First-principles data

- ordered RbI0.25Cl0.75 (space group Pm-3m): PBE+D3 effective mass of electrons 0.42 mₑ
- AlBN2 (space group P-4m2), +1% biaxial strain in the (110) plane: optB88-vdW effective mass of electrons 0.42 mₑ
- ScInGaN3 (space group P3m1): PBE effective mass of electrons 0.17 mₑ
- 2H-AgInO2 (space group P63/mmc): GLLB-SC effective mass of electrons 0.33 mₑ
- InAl3As4 (space group P-43m): PBEsol effective mass of electrons 0.14 mₑ
- BAl2P2As (space group I-4m2): PBEsol effective mass of electrons 0.31 mₑ
- rock-salt CaO (space group Fm-3m): LDA effective mass of electrons 0.53 mₑ [expt.: CaO (phase not stated): electron mass 0.5 m_e (700 K, Hall mobility)]
- 1T-SnS2, -0.5% (0001) biaxial strain: PBEsol+D3(BJ) effective mass of electrons 0.36 mₑ
- TiSi3C4 (space group P-4m2): PBE (remark: doubtful) effective mass of electrons 0.38 mₑ
- MgCaO2 (space group R-3m): rSCAN effective mass of electrons 0.73 mₑ
- wurtzite BeO (space group P63mc), at 12 GPa: PBEsol effective mass of electrons 0.63 mₑ
- CdBeSSe (space group P3m1): PBEsol effective mass of electrons 0.15 mₑ
- cubic Li3Bi (space group Fm-3m): PBEsol effective mass of electrons 0.35 mₑ
- HgGa2Se4 (space group I-4), fixed HgGa2S4 cell: WC effective mass of electrons 0.10 mₑ
- C (space group Fd-3m), +2% biaxial strain in the (001) plane, other dimensions held: PBEsol effective mass of electrons 0.40 mₑ [expt.: unstrained C (diamond, Fd-3m): electron mass 0.386 m_e (single crystal, conductivity, time-resolved cyclotron resonance)]
- cadmoselite (CdSe), at 1 GPa: rSCAN effective mass of electrons 0.10 mₑ [expt.: CdSe (wurtzite, P63mc) at ambient pressure: electron mass 0.13 m_e (300 K)]
- rock-salt CaSe (space group Fm-3m), uniaxial strain ε = +1.5% along [001]: optB88-vdW (remark: doubtful) effective mass of electrons 0.40 mₑ
- GaAl2Sb2As (space group I-4m2): PBEsol effective mass of electrons 0.05 mₑ
- ordered Sc0.5In0.5N (space group R3m): vdW-DF-C09 effective mass of electrons 0.20 mₑ
- ordered Mg0.5Zn0.5Se (space group P63mc): PBE effective mass of electrons 0.13 mₑ
- c-BN, +1% (111) biaxial strain: WC effective mass of electrons 0.38 mₑ
- zinc-blende GaSb, at 1 GPa: LDA (remark: doubtful: the gap is so narrow that the bands may be inverted) effective mass of electrons 0.02 mₑ [expt.: GaSb (zincblende, F-43m) at ambient pressure: electron mass 0.042 m_e (300 K)]
- Sc2InAlN4 (space group R3m): LDA effective mass of electrons 0.42 mₑ
- wurtzite SiGe (space group P63mc), -1.6% biaxial strain in the (0001) plane: PBE effective mass of electrons 0.26 mₑ